Calculated properties

With r²SCAN+rVV10, we obtain for monoclinic P21/c HfO2 (in-plane lattice fixed to the polar phase's (101) plane at 0% biaxial strain, most stable orientation of this phase) (remark: the monoclinic phase is strongly distorted) an effective coordination of Hf atoms of 5.9, an average length of bonds to Hf of 2.095 Å, an effective coordination of O atoms of 3.0 and an average length of bonds to O of 2.097 Å.
Calculations on monoclinic P21/c Hf0.5Zr0.5O2 (+2% biaxial strain relative to the polar phase's (011) plane, lowest-energy orientation for this phase, one Hf16Zr16O64 SQS cell) with r²SCAN+rVV10 yield an effective coordination of Hf atoms of 6.7, an average length of bonds to Hf of 2.126 Å, an effective coordination of Zr atoms of 6.7, an average length of bonds to Zr of 2.137 Å, an effective coordination of O atoms of 3.4 and an average length of bonds to O of 2.127 Å.